DFT results

With r²SCAN, we obtain for ZnGeO3 (space group Amm2) an electron band mass of 0.34 m_0.
Calculations on K17Fe5O16 (space group Cm) with r2SCAN+U yield an electron band mass of 0.57 m_0.
Calculations on SrCeO$_2$I (space group Cmcm) with r2SCAN+U yield an electron band mass of 1.30 m_0.
Calculations on Sr$_2$SnSe$_3$ (space group Immm) with r2SCAN+rVV10 yield an electron band mass of 0.19 m_0.